Calculated properties

compound; case; method; remark; result
α-cristobalite SiO2(101) surface with 2.4 OSi(CH3)3 and 2.4 OH groups per nm²; "C atom (in a molecule with no bond to the surface; bonded to 2 H, O and C) of intact adsorbed BuOH, adsorption density 0.61 nm⁻²"; PBEsol ΔSCF on r2SCAN+rVV10 geometries; "not checked against measurements; one of several forms of this termination"; core-level C 1s binding-energy shift (relative to C bonded to 2 H, O and C in gaseous BuOH) -1.14 eV
OH-terminated m-HfO2(-111) (terminal OH: 2.3 nm⁻², bridging OH: 2.3 nm⁻²); "C atom (in C10H24N3W; bonded to 3 H and C; 4.8 Å above the adsorbate-free surface's top heavy atom; one of 3 alike) of the adsorbed product of the step O-H* + W(NtBu)2(NMe2)2 → O-W(NtBu)2(NMe2)* + HNMe2, adsorption density 0.76 nm⁻²"; HSE06 ΔSCF on r2SCAN+rVV10 geometries; "not checked against measurements; the product may have lower forms"; core-level C 1s binding-energy shift (relative to C bonded to 3 H and C in gaseous W(NtBu)2(NMe2)2) 0.17 eV